First-principles data

The band of the antisymmetric C-H stretch of CH3 bonded to Si (6 modes per cell) at the reacting site after the step SiMe3(NMe2) → SiMe3* + NMe2* on uncovered (111) face of copper (slab model with a cell area of 0.9 nm²) was studied in r²SCAN+rVV10 (remark: such values missed their lab check in r2SCAN+rVV10; the product may have lower forms), where its position of the band's lowest-lying mode in the harmonic approximation equals 3059 cm⁻¹ and its ν̃_harm of the band's highest-wavenumber component equals 3089 cm⁻¹.
The band of the Si-N stretch of NH2 bonded to Si (mixed with the antisymmetric Si-N stretch of NH bonded to two Si; 4 modes per cell) at the reacting site before the step N-H* + Hf(NMe2)4 → N-Hf(NMe2)3* + HNMe2 on β-phase Si₃N₄ (10-10) surface with areal densities of 4.5 NH₂/nm² and 4.5 NH/nm² (slab model with a cell area of 1.3 nm²) was studied in r²SCAN+rVV10 (remark: such values missed their lab check in r2SCAN+rVV10), where its position of the band's lowest-lying mode in the harmonic approximation equals 802 cm⁻¹, its ν̃_harm of the band's highest-wavenumber component equals 856 cm⁻¹, its harmonic frequency (E ⊥ surface) equals 855 cm⁻¹ and its harmonic frequency for in-plane polarization equals 846 cm⁻¹.